First-principles data

Formula; Space group; System; Functional; Remark; Lowest zone-centre optic mode frequency (negative when imaginary) [1/cm]
Li3TeS3F; R3m, #160; -; PBEsol; -; 93.19
VFe3; Pm-3m; -; PBEsol; doubtful; 216.1
TiCaH5; Imma, #74; -; PBEsol; -; -305.1
NiPd5; P-62m, #189; -; r²SCAN; doubtful: the run may have ended in a false, metastable or unconverged electronic or spin state; -220.7
SnCuPd2; Fm-3m, #225; -; LDA; -; 129.7
InRu2Pa; Fm-3m, #225; under biaxial strain of +1.6% in the (001) plane, other dimensions fixed; PET-MAD-S 1.6 (machine-learned potential); -; 94.92
Zn2Ba2PAsO; Cm, #8; -; SevenNet-0+D3(BJ) (machine-learned potential); -; -99.07
Ag3La3Si2Ge; P-62m, #189; -; PBEsol; -; 83.91
Cu2NbTi3; P4/mmm, #123; -; PET-MAD-S 1.6 (machine-learned potential); -; 106.9
GaAl2Rh3Zr3; Amm2, #38; -; MACE-MPA-0 (machine-learned potential); -; 97.50
Sr4Se3; R-3m, #166; -; PBEsol; -; 43.94
Nb2Mg3Se8; C2/m, #12; -; SevenNet-l3i5 (machine-learned potential); -; 45.82